VRh2Ga(100) (I4/mmm), 7.8 Å film / r²SCAN / density of states within about 0.2 eV of the Fermi energy: 0.677 states/eV per atom / spin polarization near the Fermi level: 9.47 % / highest spin magnetic moment among all atomic sites: 1.964 μB
Hf2Zr2NbN5 (I4mm), (110) surface, 4.5 Å film / r2SCAN+SOC / density of states within about 0.2 eV of the Fermi energy: 0.449 states/eV per atom
Sc6S5(110) (C2/m), 10.3 Å film / r2SCAN+D3(BJ) / density of states within about 0.2 eV of the Fermi energy: 0.624 states/eV per atom
Ti2Sn3Se10 (C2/m), sheet, 1 layer / HSE06+D3(BJ) (remark: doubtful) / density of states within about 0.2 eV of the Fermi energy: 0.163 states/eV per atom
VSn2Se6 (R-3) / LDA (remark: doubtful: the cells may differ in a second way, such as a distortion that only some of them made, so their differences needn't come from the stated change) / density of states within about 0.2 eV of the Fermi energy: 0.505 states/eV per atom
U2N2Te (I4/mmm) / PBEsol+D3(BJ)-ATM / density of states within about 0.2 eV of the Fermi energy: 1.455 states/eV per atom / spin polarization near the Fermi level: 95.38 % / highest spin magnetic moment among all atomic sites: 1.432 μB
MgCeSn2 (I-42m), (100) surface, 8.2 Å film / GGA-PBEsol / density of states within about 0.2 eV of the Fermi energy: 2.461 states/eV per atom / spin polarization near the Fermi level: 75.85 % / highest spin magnetic moment among all atomic sites: 0.795 μB
Sc5CuZn4 (P4/mmm) / r2SCAN+D3(BJ)-ATM / density of states within about 0.2 eV of the Fermi energy: 0.726 states/eV per atom
La4RuIr(100) (Cmmm), 14.1 Å film / r²SCAN / density of states within about 0.2 eV of the Fermi energy: 0.640 states/eV per atom
Ti4SnN2O (P-6m2) / HISS / density of states within about 0.2 eV of the Fermi energy: 0.408 states/eV per atom
Ru3PtGeSi3, (110) film, about 11 Å thick, with Pb for the outermost Si / HSE06 (remark: doubtful) / density of states within about 0.2 eV of the Fermi energy: 0.285 states/eV per atom
Nb3Al2 (P4/mbm) / LDA / density of states within about 0.2 eV of the Fermi energy: 0.416 states/eV per atom